Crystal	Symmetry	System	observed	Functional	Remark	Result
zinc-blende GaAs(1 1 0) surface	F-43m	thickness t = 8.1 Å	electron affinity 4.07 eV (single crystal, (110) face, photoelectric threshold minus gap)	r2SCAN+D3(BJ)+SOC	-	CBM depth below vacuum 3.88 eV
orthorhombic WHfO4(1 0 0) surface	Pmn21	thickness t = 6.1 Å	-	PET-MAD-S 1.6 (machine-learned potential)	-	specific surface energy 1.22 J/m2
Mg2OsH6	Fm-3m	Sc substituting for Mg, 1 in 8	-	DFT (PBEsol)	doubtful	total spin moment per cell 0.332 μB; maximum site-projected spin moment 0.088 μB
hexagonal Sc2V(11-20) surface	P-6m2	thickness t = 4.7 Å	-	DFT (PBEsol)	-	net magnetic moment μ 0.56 μB per atom
rhombohedral ZnSnS2	R3m	-	-	rev-vdW-DF2	-	formation energy -0.56 eV atom⁻¹
Nb2CN	Pmmn	(010) surface, 8.8 Å film	-	r2SCAN+rVV10	doubtful: it includes the strain energy of another functional's geometry	specific surface energy 1.71 J/m2
wolframite-type ScTaO4(0 0 1) surface	-	thickness t = 5.1 Å	-	DFT (PBEsol)	-	ionisation energy 6.67 eV
orthorhombic Ir2Co3(0 0 1) surface	Immm	thickness t = 19.4 Å	-	DFT (PBE)	-	density of states within about 0.2 eV of the Fermi energy 1.401 states/eV per atom; near-EF spin polarization -28.80 %; maximum site-projected spin moment 1.724 μB
rhombohedral KRbSn2O3	R-3m	-	-	DFT (PBEsol)	-	elastic stiffness c33 49.38 GPa; elastic stiffness c44 14.58 GPa; highest zone-center phonon frequency of the computed cell 678.4 cm⁻¹; νH 0.197; isotropic aggregate VP 3.588 km s⁻¹; transverse wave speed cT in a polycrystalline solid 2.204 km s⁻¹
orthorhombic PtNi5(1 1 0) surface	Pmmm	thickness t = 8.4 Å	-	DFT-LDA	doubtful: it includes the strain energy of another functional's geometry	specific surface energy 2.56 J/m2
orthorhombic InAlGaAs3	C2221	-	-	DFT (PBEsol)	-	electron band mass 0.04 m_e
tetragonal HfTaNb2C4	P4mm	neutral missing niobium atom (site 1 of 2), calculated in a cell of 32 atoms	-	DFT (PBEsol)	-	density of states within about 0.4 eV of the Fermi energy 0.285 states/eV per atom
pyrite-type PtSb2	Pa-3	gold-on-platinum substitution, 1 of 8 replaced	-	r2SCAN meta-GGA	-	density of states within about 0.4 eV of the Fermi energy 0.216 states/eV per atom
SnGe3	P3m1	-	-	DFT (PBEsol)	-	average volume per atom 25.7 Å³/atom
RuCoAl2	P4/mmm	(110) surface, 6.2 Å film	-	DFT (PBE)	-	density of states within about 0.2 eV of the Fermi energy 1.066 states/eV per atom
monoclinic Ru3Rh4(1 0 0) surface	C2/m	thickness t = 4.5 Å	-	DFT (PBE)	-	mean NN distance 2.535 Å; slab thickness between the outermost nuclei 3.399 Å; shortest interatomic contact 2.509 Å